amorphous Ga-Zn oxide (Ga:Zn = 1:2), Zn atom (bonded to 4 O; 3.14 Å from the defect) at an O vacancy (charge 0; the missing O was bonded to 4 Zn; nearest metals Zn at 1.4 Å, Zn at 1.4 Å, Zn at 1.7 Å, Zn at 3.1 Å and Zn at 3.4 Å) by LAK on r2SCAN geometries (remark: such values missed their lab check; a learned potential made the glass) -> quadrupole coupling C_Q of ⁶⁷Zn 33.2 MHz
hexagonal La2O3 (P-3m1), N on O's site next to interstitial H, charge -1, spin 1/2, on the O site with 6 La at a mean 2.73 Å, about C3v symmetry by r2SCAN on HSE06 geometries (remark: this charge is never the stable one) -> net spin on all the H atoms 0.18 electrons, net spin on all the La atoms 0.44 electrons, net spin on all the N atoms 0.05 electrons, net spin on all the O atoms 0.34 electrons
polar Pca2₁ phase of ZrO2 with 6.25 cat.% Sr and 12.5 cat.% Nb, zero pressure, single Zr26Nb4Sr2O64 SQS realization, uniform (no nucleation or domain walls) switching through the tetragonal phase by r2SCAN meta-GGA (remark: the same calculation in r2SCAN+rVV10 missed its lab check; the tetragonal structure is distorted; real films switch at far lower fields) -> intrinsic coercive field from the path's steepest slope (forward) 6.9 MV/cm, intrinsic coercive field from the path's steepest slope (backward) 15.4 MV/cm
[WO2(C2H4NO2)(OH)2]⁻ anion in water, distorted octahedral, singlet, ligand bound by 1 O on N and 1 carbonyl O, protonated at amide N; ligand, in any protonation state: acetohydroxamate by B3LYP-D4/C-PCM with no outer waters -> highest harmonic wavenumber 3803 cm-1
YF3 (010), reaction Y(OCH3)* + F* + Si(CH3)3(OCH3)(g) → Y(OCH3)2* + SiF(CH3)3(g) at a top Y atom (originally bonded to 8 F), surface unit cell of 1.66 nm² by r2SCAN+rVV10 (remark: not checked against measurements) -> reaction energy of the ligand's uptake -0.03 eV
aqueous cleavage of the Si-N bond of Si(OSi(OH)3)(OH)2-NHSiH3 (a cluster model of nitride with silica on it) by F⁻ with NH4⁺, associative route in 1 M pre-associated etchant with 3 extra explicit solvent waters by PBE0-D3(BJ)/SMD//B3LYP-D4 (remark: this method missed its lab check; the change with temperature is unreliable; ωB97M-V's Si-N barriers are far below those from measured etch rates) -> log10 of the Eyring rate per bond in s⁻¹ (80 °C, 1 mol/L of preassociated etchant) 4.8
4H-silicon carbide, F_C–C_Si complex, on h-site Si and k-site C, then h-site C and h-site Si after taking an electron, spin moment 1 μB for charge -2 and 0 μB for charge -3, metastable state at charge -3 by HSE06 hybrid DFT (remark: one charge is never the lowest (negative U)) -> transition level above valence band (-2/-3) 3.10 eV, transition level below conduction band (-2/-3) 0.04 eV
hydroxylated (001) face of anatase-phase TiO2 bearing 4.7 terminal OH groups per square nanometer, C atom (in C6H18N3O3Ti; bonded to 2 H, N and O) of the adsorbed product of the step O-Ti(NMe2)3* + O3 → O-Ti(NMe2)2(NMeCH2-OOOH)* (earlier: Ti(NMe2)4 binds at O-H and loses NMe2 as HNMe2), coverage 0.78 × 10¹⁴ cm⁻² by HSE06 ΔSCF on r2SCAN+rVV10 geometries (remark: its lab check passed, but had no case like this; the real surface's full reconstruction is left out; the product may have lower forms) -> core-level C 1s binding energy (from the vacuum level of the adsorbate-free surface, calibrated to one measured line) 292.26 eV
reaction Ir(C2H4)2Cp(g) + 15/7 AlH(CH3)2(g) → IrAl(s) + 8/7 AlCp(g) + 2 C2H4(g) + 25/7 CH4(g) by r2SCAN+rVV10//rev-vdW-DF2 (remark: this method missed its lab check, putting depositions too far uphill) -> electronic reaction energy -4.09 eV, reaction free energy with each gas at 1 bar (200 °C) -5.72 eV, reaction free energy with each gas at 1 bar (300 °C) -6.08 eV, reaction free energy with each gas at 1 bar (400 °C) -6.43 eV
bare CuO(111), reaction Cu* + ZrCl4(g) → [1 Zr in Cu's place, with 2 Cl adsorbed]* + CuCl2(g) at a top Cu atom (originally bonded to 3 O), 1.39 nm² cell by r2SCAN+rVV10 (remark: not checked against measurements; a lower magnetic state may exist; r2SCAN+rVV10 distorts this crystal's cell) -> reaction energy of the conversion -1.45 eV
hexagonal Ru (ruthenium) (P63/mmc, no. 194), randomly placed Ti atoms on Ru sites, 3.1 defects per 100 lattice sites by DFT (PBEsol) -> shortest distance from Ti to the nearest Ti 2.75 Å, shortest distance from Ti to the nearest Ru 2.57 Å, shortest distance from Ru to the nearest Ru 2.57 Å
α-cristobalite SiO2(101) with 4.9 single silanols per nm², band of the Mo-Cl stretch of Cl bonded to Mo (mixed with the Mo-S stretch of SH bonded to Mo; one mode per cell) at the reacting site after the step O-MoOCl3* + H2S → O-MoOCl2(SH)* + HCl (earlier: MoOCl4 binds at O-H and loses Cl as HCl), 1.6 nm² cell by DFT (PBEsol) (remark: such values missed their lab check in r2SCAN+rVV10; the product may have lower forms; less sure, as it couples to atoms that were held) -> harmonic wavenumber 375 cm-1